## Si–Sc pair (neutral atoms, isolated), pair energy minus the sum of the isolated-atom energies, lowest state found
scalar-relativistic ωB97M-V results
remark: not checked against measurements
interatomic potential energy U(r) at r = 0.15 Å: 10322.6 eV
interatomic potential energy U(r) at r = 0.2 Å: 5912.9 eV
interatomic potential energy U(r) at r = 0.25 Å: 3738.6 eV
interatomic potential energy U(r) at r = 0.3 Å: 2567.0 eV
interatomic potential energy U(r) at r = 0.35 Å: 1793.2 eV
interatomic potential energy U(r) at r = 0.4 Å: 1260.2 eV

## polar orthorhombic (Pca21) Hf0.5Zr0.5O2 with Bi on 12.5% of the cation sites and compensating vacancies on 3.12% of the O sites, stress-free, one quasi-random Hf14Zr14Bi4O62 cell
r2SCAN+rVV10 results
effective coordination of Bi atoms: 5.6
mean bond length at Bi sites: 2.287 angstrom
effective coordination of Hf atoms: 6.5
mean bond length at Hf sites: 2.126 angstrom
effective coordination of Zr atoms: 6.3
mean bond length at Zr sites: 2.133 angstrom

## amorphous In-Ga-Zn-O (In:Ga:Zn = 1:2:1), Zn atom (neighbours O at 1.93, 1.97, 2.06 and 2.19 Å; H at 1.72 Å; nearest metal Ga at 2.93 Å; 1.72 Å from the defect) at interstitial H (charge 0; as H on metal; nearest metals Zn at 1.7 Å, Ga at 2.3 Å, Ga at 2.6 Å, Ga at 2.9 Å and Ga at 3.0 Å)
HSE06 on r2SCAN geometries results
remark: a learned potential made the glass; the isotropic part lacks core polarization; this form is never the stable one in HSE06
isotropic ⁶⁷Zn hyperfine coupling constant: -35.5 MHz
smallest-magnitude ⁶⁷Zn A-tensor principal component: -15.2 MHz
zinc-67 principal hyperfine parameter A of intermediate magnitude: -40.5 MHz
zinc-67 principal hyperfine parameter A of largest magnitude: -50.7 MHz

## 4H-SiC [P63mc], Al on Si's site, in its lowest form at each charge
DD-r2SCAN results
remark: not checked against measurements
relaxation volume ΔV$_{rel}$ of the 0 charge state: 3.6 Å3
slope of the defect formation energy versus biaxial strain in the (001) plane (tensile positive) for charge state 0: -64 meV/%
lowest slope of formation energy vs. tensile strain among defect orientations, uniaxial stress along [100], charge 0: -74 meV/%
strain sensitivity of the defect formation energy under [100] uniaxial tensile stress, signed maximum over orientations (q = 0): -1 meV/%

## cubic yttria, point defect K$_{\mathrm{i}}$
HSE06 results
remark: the carriers may be the host's own; a lower state may be missing; the host's gap may be too narrow; this method missed its lab check
E(1+/0) - E$_{VBM}$: 4.78 eV
donor ionization energy (1+/0): 0.87 eV

## ordered In$_{0.125}$Al$_{0.875}$N [No. 8], point defect Ru$_{\mathrm{In}}$, alloy with ordered site occupancies
HSE06 results
free-to-bound emission linewidth at 300 K (hole capture in charge state 0): 0.57 eV

## the gas-phase dissociation Ta(NtBu)(NEt2)2⁺ (rearranged) → Ta(NEt2)2⁺ (rearranged) + NtBu
ωB97M-V//ωB97X-D3(BJ) results
remark: not checked against measurements; a ground state's spin is unsure; spin-contaminated
energy of dissociation at 0 K: 5.72 eV

## hydrogen interstitial (H_i) in amorphous Ga-Zn oxide with Ga:Zn = 5:1, total charge +1, hydroxyl O with neighbours Ga (1.83 Å) and Zn (1.96 Å), 1.62 Å between H and the next O
r²SCAN results
remark: a learned potential made the glass; this method's wavenumbers just missed their lab check
O-H stretching frequency in the harmonic approximation: 3024 cm-1
oxygen–hydrogen bond length: 0.998 angstrom
Q$_B$(H): 0.65 e

## clean Co(0001) surface, reaction [C5H14NSi]* + HfCl4 → Cl* + [C5H14NSi]HfCl3* at a full inhibitor layer of (dimethylamino)trimethylsilane (bound by SiMe3(NMe2) → SiC5H14N* + ½ H2; 2.0 per nm²), lateral cell area: 1.47 nm²
r2SCAN+rVV10 results
remark: not checked against measurements
reaction energy with the products still adsorbed, referenced to the separated reactants: -2.11 eV

## gas-phase ligand exchange Ru(C2H5)Cp(CO)2 + AlH3 → RuH(C2H5)(CO)2 + AlH2Cp
PW6B95-D3(BJ)//ωB97X-D3(BJ) (ωB97X-V for some structures) results
remark: not checked against measurements
enthalpy of reaction at 298 K: 91.2 kJ mol⁻¹

## HF adsorbed on α-cristobalite SiO2(101) with 4.9 F per nm², coverage 0.61 per nm², intact
RPA@PBEsol//r2SCAN+rVV10 results
remark: not checked against measurements
adsorption energy E$_{ads}$ (negative = exothermic): -0.13 eV

## NO on tetragonal MoSi$_2$(112) with Si termination
RPBE//rev-vdW-DF2 results
remark: the same calculation in rev-vdW-DF2 missed its lab check on binding energies; the surface itself rearranges
harmonic-oscillator adsorption free energy at 10 Pa, 200 °C: -0.46 eV
harmonic-oscillator adsorption free energy at 10 Pa, 300 °C: -0.20 eV
harmonic-oscillator adsorption free energy at 10 Pa, 400 °C: 0.06 eV

## N–Pd pair (neutral atoms, isolated), lowest-energy state found, ratio of the interatomic potential to the unscreened nuclear repulsion
scalar-relativistic r2SCAN results
remark: not checked against measurements
Coulomb screening factor for atoms 1 Å apart: 0.00771
Coulomb screening factor for atoms 1.1 Å apart: 0.00470
Coulomb screening factor for atoms 1.2 Å apart: 0.00262
Coulomb screening factor for atoms 1.3 Å apart: 0.00119
Coulomb screening factor for atoms 1.4 Å apart: 0.000234
Coulomb screening factor for atoms 1.5 Å apart: -0.000372

## AlClI* → AlI* + Cl* on Al/Ni-terminated NiAl(110)
RPBE//rev-vdW-DF2 results
forward barrier E$_a$,fwd, referenced to the adsorbed reactant: 0.54 eV

## diamond-cubic germanium [No. 227], point defect Au$_{\mathrm{Ge}}$, net charge -1 e
HSE06 (partly with r2SCAN force constants) + T-matrix results
remark: not checked against measurements; rough, as its electronic state depends on the k-points; the force constants are rough
resonant frequency of phonon–defect scattering: 1.4 THz

## H at the Σ17 (530)[001] symmetric tilt grain boundary in bcc Mo, most stable site, one solute atom per 0.87 nm²
r²SCAN results
shortest H-Mo distance from the solute: 1.97 angstrom
net atomic charge of the H solute (Bader): -0.49 e
Voronoi volume V$_V$ of solute H: 10.0 Å3

## amorphous In-Ga-Zn-O (In:Ga:Zn = 1:1:4), Zn atom (bonded to 4 O; 2.58 Å from the defect) at interstitial H (charge +1; as a hydroxyl; nearest metals Ga at 2.5 Å, Zn at 2.5 Å, Zn at 2.6 Å, Zn at 2.7 Å and In at 2.8 Å)
LAK on r2SCAN geometries results
remark: such values missed their lab check; a learned potential made the glass
⁶⁷Zn quadrupolar coupling constant C_Q: -23.8 MHz

## polar Pca2₁ Hf$_{0.5}$Zr$_{0.5}$O$_2$ containing Mg on 6.25% of cation sites together with compensating O-site vacancies on 3.12% of O sites, zero stress, single Hf$_{15}$Zr$_{15}$Mg$_2$O$_{62}$ SQS, homogeneous polarization switching via Pbcm, O ions crossing the cation planes
LDA results
remark: the same calculation in r2SCAN+rVV10 missed its lab check; real films switch at far lower fields
forward intrinsic coercive field (maximum-slope estimate from the switching path): 22.0 MV/cm
E$_c$,int from the path's maximum slope, backward direction: 14.9 MV/cm

## acetylacetonate adsorbed on Ni(111), 0.85 nm² cell, acac: acetylacetonate
optB88-vdW//rev-vdW-DF2 results
remark: not checked against measurements
mean energy of formation per adspecies at a surface density of 1.2 nm⁻², relative to CH$_4$(g), H$_2$O(g) and H$_2$(g): 4.12 eV
mean energy of formation per adspecies at a surface density of 2.4 nm⁻², relative to CH$_4$(g), H$_2$O(g) and H$_2$(g): 4.18 eV
mean energy of formation per adspecies at a surface density of 3.5 nm⁻², relative to CH$_4$(g), H$_2$O(g) and H$_2$(g): 4.52 eV
mean energy of formation per adspecies at a surface density of 4.7 nm⁻², relative to CH$_4$(g), H$_2$O(g) and H$_2$(g): 4.94 eV

## gas-phase reaction Ta(NMe2)5 → TaH(NMe2)4 + MeN=CH2
PBE0-D3(BJ) results
remark: not checked against measurements; the saddle lies below the separated products
enthalpy of activation at 298 K (one step): 160.6 kJ mol⁻¹
Δ‡S (one step, 298 K, 1 bar): 3 J/(mol K)

## added carbon atom in amorphous Ta$_2$N, mean over cells, at the highest saddle of the easiest endless path
r²SCAN results
remark: a learned potential made the glass
distance from C to the nearest host atom: 2.00 Å
coordination number of C: 4.7

## amorphous TiO$_2$ with 4.1 OH per nm² plus the O-MoCl$_4$* groups left by O-H* + MoCl$_5$ → O-MoCl$_4$* + HCl, H2 adsorbed, 1.46 nm² slab cell, gas phase at 10 Pa
transition-state theory on r2SCAN+rVV10 results
remark: not checked against measurements; one patch of a glass that a learned potential made
base-10 logarithm of the equilibrium fractional coverage of the intact adsorbate at 250 °C, without reactions: -7.8

## Co_Mo in free-standing monolayer 2H-MoTe$_2$
HSE06 results
remark: the defect holds the carrier little better than the perfect sheet does; such values missed their lab check
E(1−/2−) - E$_{VBM}$: 1.63 eV
E$_{CBM}$ - E(1−/2−): -0.06 eV
(-1/-2) transition level referenced to vacuum: -3.59 eV

## a free-standing (001) film of 6 cation layers cut from polar orthorhombic (Pca21) Hf0.5Zr0.5O2, polar axis c, Hf and Zr in alternate planes, at +1.5% biaxial strain, with 1 × (OH⁻ added on the positive face and H⁺ added on the negative face) per 27 Å² cell
r2SCAN+rVV10 results
remark: not checked against measurements
surface energy per unit area (mean of both faces, relative to the equally strained crystal and free H2O at 0 K): 1.45 J/m²
energy relative to the bulk monoclinic (P21/c) phase without strain and free H2O at 0 K: 470.9 meV per cation
bulk energy change from the unstrained monoclinic (P21/c) phase to the parent crystal at the slab's strain: 61.0 meV per cation

## sinoite (disilicon dinitride oxide), nearest-neighbor O$_{\mathrm{N}}$–V$_{\mathrm{Si}}$ pair, net charge -3 e
r²SCAN results
N Bader charge (one atom, 3.4 Å from the defect center): -2.31 e
N Bader charge (one atom, 3.6 Å from the defect center): -2.31 e
Si Bader charge (one atom, 3.6 Å from the defect center): 3.11 e
Si Bader charge (one atom, 3.7 Å from the defect center): 3.11 e
Si Bader charge (one atom, 3.8 Å from the defect center): 3.11 e
Si Bader charge (one atom, 4.2 Å from the defect center): 3.11 e

## aqueous-phase complexation reaction Zr(OH)$_4$(H$_2$O)$_2$ + C$_2$F$_3$O$_2$⁻ + H⁺ ⇌ Zr(C$_2$F$_3$O$_2$)(OH)$_3$(H$_2$O)$_2$ + H$_2$O, ligand, in any protonation state: trifluoroacetate
r2SCAN-D4/SMD//B3LYP-D4 with 12 explicit outer waters results
remark: not checked against measurements, and ωB97M-V/SMD's mean absolute error on binding constants is 1.8 log units
logarithmic equilibrium constant log K at 25 °C: 5.3

## theta-aluminum oxide [No. 12], point defect N$_{\mathrm{O}}$, charge 0, spin 1/2, on the O site with 3 Al at a mean 1.79 Å, about Cs symmetry, nucleus: O with 3 Al at 1.75 to 1.88 Å, 2.76 Å from the atom with the most spin, mean of 2 alike
HSE06 results
smallest-magnitude principal value of the ¹⁷O hyperfine tensor: 0.56 MHz
principal component of A(¹⁷O) with the second-largest magnitude: 0.60 MHz
largest-magnitude principal value of the ¹⁷O hyperfine tensor: -6.36 MHz
A$_{iso}$^core(¹⁷O): 1.60 MHz

## Sn_i in a-SiCN:H ([H] = 39 at.%), q = +1, average of the lowest-energy sites of the cells
r²SCAN results
remark: the glass is a bond-switching model
net atomic charge of Sn from Bader analysis: 0.72 e
spin moment of the whole cell (N↑ − N↓): 1 μB

## initially bare Pd(110), after adsorbing 1.2 Cl per nm², 0.86 nm² cell
RPBE//r2SCAN+rVV10 results
remark: its electronic state is in doubt; r2SCAN+rVV10 missed its lab check on level shifts; r2SCAN+rVV10's magnetism here may be an artefact
electronic work function: 4.92 eV
Δφ vs. the unmodified surface: 0.36 eV

## rutile-phase TiO$_2$ doped substitutionally with 1 Pb in place of Ti and interstitially with 2 H per 8 formula units, lowest-energy arrangement identified, zero stress, space group Cm (No. 8)
HSE06 on r2SCAN+rVV10 geometries results
remark: not checked against measurements
theoretical band gap: 2.91 eV

## adsorbed CH$_3$CH(CH$_2$)CH$_3$ on Al/Co-terminated CoAl(110)
optB88-vdW//rev-vdW-DF2 results
remark: the same calculation in rev-vdW-DF2 missed its lab check
E$_f$ (vs. CH$_4$(g), H$_2$(g)): 2.03 eV

## clean Ru(0001) surface, reaction HfCl4 → HfCl3* + Cl* at a full inhibitor layer of benzenethiol (bound by PhSH → C6H5* + S* + ½ H2; 1.9 per nm²), less one molecule per cell,, 1.57 nm² slab cell, gas phase at 10 Pa
transition-state theory on r2SCAN+rVV10 results
remark: not checked against measurements; with estimated vibrations
Arrhenius activation energy for reaction from the adsorbed state (250 °C): 0.22 eV
log10 of the prefactor of the reaction from the adsorbed state in s⁻¹ at 250 °C: 13.1
log10[k(250 °C)/s⁻¹] for the adsorbed precursor state reacting: 11.0
log10(k$_{rev}$/s⁻¹) at 250 °C: 9.0
log10(r$_{fwd}$ / s⁻¹) per site at 250 °C, reverse reaction neglected: 4.1